DFT results

Task: estimate the r²SCAN molecular dynamics result for one impact of a neutral 15 eV Ar atom on F/Si(100)-(2×1) (two F per dimer, one on each atom) (incident along the normal, aimed at a point 0.1 Å from the middle of the widest gap between the top atoms, on a line that passes 1.89 Å from Si 1.2 Å below the top and 0.15 Å from Si 2.5 Å below the top, slab at 0 K, depth below the host's uppermost atom (above it counts as negative)) (remark: one trajectory, not a mean).
Answer: potential energy change at 49.1 fs 7.34 eV, potential energy change at 53.9 fs 9.01 eV, potential energy change at 155.6 fs 11.70 eV, potential energy change at 281.6 fs 10.29 eV, potential energy change at 386.6 fs 10.08 eV and potential energy change at 476.6 fs 7.58 eV

Task: estimate the r²SCAN molecular dynamics result for the recoil ejection of HfF from the surface of fluorinated monoclinic HfO$_2$($\bar{1}$11) surface with 18.3 F atoms per nm² (single trajectory, 12.42 eV kick to the whole HfF group along the outward normal (4 Hf-O and 4 Hf-F surface bonds, Hf 2.02 Å below the topmost atom), 1.31 nm² surface cell at 0 K) (remark: may be off, as the trajectory didn't conserve energy well).
Answer: potential energy change at 15.71 fs 0.80 eV, potential energy change at 32.27 fs 1.42 eV, potential energy change at 47.99 fs 2.41 eV, potential energy change at 67.23 fs 3.68 eV, potential energy change at 85.19 fs 4.97 eV and potential energy change at 109.19 fs 5.78 eV